Compound, Symmetry, Case, Theory, Result
ordered NbAs₀.₅P₀.₅, "Imm2, #44", "(010) face, 3.4 Å thick film", DFT (PBE), electron affinity 4.7 eV
MoS₄Se₂W₂, "Cm, #8", "2D slab, number of layers: 2", GLLB-SC, theoretical smallest direct gap 1.760 eV